Calculated properties

Compound	Symmetry	Case	Theory	Remark	Near-Fermi-level density of states (DOS, window half-width ≈ 0.2 eV) [states/eV per atom]
InAl4N2P3	I-4m2	in the unit cell of GaAl4N2P3	DFT-r2SCAN	-	0.067
ZnPbO3	R32	-	rMS-RPBEl	-	0.249
PbZn2SnTe4	Pmmm	-	DFT-HSE06	doubtful: the average over energy may be far from the value at the Fermi level itself, and can even change the other way	0.161
intermetallic TiW2Al5	P4/mmm	-	BEEF-vdW	-	0.622